At the PET-MAD-S 1.6 (machine-learned potential) level, rhombohedral ordered Sc0.625Al0.375N (space group R-3m) shows a lowest optical phonon frequency at Γ (imaginary shown as negative) of 91.52 cm-1, a directionally averaged lattice thermal conductivity κ_L at 300 K of 21.18 W/(m K), a κ_ph(300 K) perpendicular to the c axis of 21.22 W/(m K), a phonon thermal conductivity along the c-axis at 300 K of 21.08 W/(m K) and a direction-averaged lattice contribution to the thermal conductivity at 300 K with every element isotopically pure of 21.18 W/(m K). According to PBEsol, orthorhombic GeSi2 (space group Imma) (-0.5% uniaxial strain along [010]) has a lowest optical phonon frequency at Γ (imaginary shown as negative) of 96.96 cm-1, a directionally averaged lattice thermal conductivity κ_L at 300 K of 46.80 W/(m K) and a direction-averaged lattice contribution to the thermal conductivity at 300 K with every element isotopically pure of 51.78 W/(m K). According to HSE06, GaTaSe4 (space group P2/c) has a calculated E_g^dir of 1.195 eV and a directional harmonic mean hole mass ⟨1/m_h*⟩⁻¹ of 0.418 m₀. According to PBEsol, monoclinic Ca6S5Se (space group C2/m) (-3% uniaxial strain along [100], other dimensions held) has an ε_s of 11.3.